AlSnF7 (P3_121) | r²SCAN (remark: the crystal is unstable) | ΔE for F2 release: 4.83 eV per molecule
AgF3 (silver trifluoride) (P6_122) | r²SCAN (remark: the crystal is unstable) | ΔE for F2 release: 0.88 eV per molecule
CaAg2F8 (P4/mcc) | r²SCAN | ΔE for F2 release: 1.69 eV per molecule | mass loss as F2 in the first decomposition step: 9.3 %
BeMnF6 (Imm2) | r²SCAN (remark: the crystal is unstable) | ΔE for F2 release: 2.72 eV per molecule